tetragonal Rh<sub>4</sub>InSn<sub>6</sub> (I-42m), (001) facet, 4.8 Å film by WC (remark: doubtful: it includes the strain energy of another functional's geometry) -> surface energy per unit area 1.2 J/m2
PdAuBi6 (R-3), (11-20) surface, 10.5 Å film by DFT (PBEsol) -> D(E) averaged from about 0.2 eV below to about 0.2 eV above E<sub>F</sub> 0.480 states/eV per atom
monoclinic SrYAuSe<sub>2</sub>S (Pm) by DFT (PBEsol) -> electron band mass 0.44 m₀
Cr8Ru (I4/mmm), neutral C interstitial, 27-atom cell by r2SCAN meta-GGA -> D(E) averaged from about 0.4 eV below to about 0.4 eV above E<sub>F</sub> 0.900 states/eV per atom
hexagonal Mg<sub>9</sub>Si<sub>5</sub> (P6<sub>3</sub>/m), substitutional zirconium on the magnesium site (ZrMg) (11-fold site), 1 in 18 by mBEEF -> D(E) averaged from about 0.4 eV below to about 0.4 eV above E<sub>F</sub> 0.236 states/eV per atom
hexagonal AgAlO<sub>2</sub> (P6<sub>3</sub>/mmc), substitutional arsenic on the aluminum site (AsAl), 12.5% As by r2SCANh -> calculated largest gap near E<sub>F</sub> 1.029 eV, calculated E<sub>LUMO</sub> − E<sub>HOMO</sub> 1.029 eV [expt.: undoped AgAlO2 (β, cristobalite type): band gap 2.83 eV]
monoclinic Na<sub>2</sub>Cu<sub>2</sub>ZrS<sub>4</sub> (C2/m), (010) facet, 5.5 Å film by HSE06 hybrid DFT -> ionisation energy 4.5 eV
tetragonal YSc<sub>2</sub>InN (P4/mmm), neutral yttrium-on-scandium antisite defect (YSc), 30-atom cell by DFT (PBEsol) -> D(E) averaged from about 0.4 eV below to about 0.4 eV above E<sub>F</sub> 0.453 states/eV per atom
rhombohedral Sc<sub>4</sub>Rh<sub>2</sub>CuZn (R-3m), (10-10) facet, 5.3 Å film by DFT (PBEsol) -> calculated band gap 0.0 eV
hexagonal NiCl<sub>2</sub> (P6<sub>3</sub>mc), two-dimensional (2D) nanosheet, 2 layers by HSE06 hybrid DFT -> ionisation energy 8.0 eV
monoclinic AgSn<sub>2</sub>Sb<sub>3</sub> (Cc) by HSE06 hybrid DFT -> D(E) averaged from about 0.4 eV below to about 0.4 eV above E<sub>F</sub> 0.083 states/eV per atom
tetragonal Nb<sub>3</sub>Si<sub>2</sub> (P4/mbm) by r2SCAN meta-GGA -> heat of formation -0.7 eV atom⁻¹
monoclinic PbCd<sub>3</sub>S<sub>4</sub> (Cm), (010) facet, 6.3 Å film by HSE06 hybrid DFT -> calculated direct gap E<sub>g</sub>,dir 2.601 eV
hexagonal RbScTe<sub>2</sub> (P6<sub>3</sub>/mmc), neutral scandium vacancy (VSc), 32-atom cell by r2SCAN meta-GGA -> average outward displacement of the defect's nearest neighbors 0.075 Å, maximum host-atom displacement 0.120 Å
orthorhombic ScGe<sub>2</sub> (Cmcm), (100) facet, 3.9 Å film by DFT (PBEsol) -> D(E) averaged from about 0.2 eV below to about 0.2 eV above E<sub>F</sub> 0.921 states/eV per atom
rhombohedral CaLa<sub>2</sub>CrO<sub>6</sub> (R-3), substitutional fluorine on the oxygen site (FO), 1 in 18 by r2SCAN meta-GGA -> lattice parameter along the a axis 5.737 Å, length of lattice vector c 13.88 Å, mean separation between the doped site and its nearest neighbour (NN) 2.279 Å, relative change in volume per atom 1.899 %